Simulation summary

Calculations on Ni6InSb in P4/mmm with SCAN+rVV10 yield a near-Fermi-level density of states (DOS, window half-width ≈ 0.2 eV) of 0.705 states/eV per atom.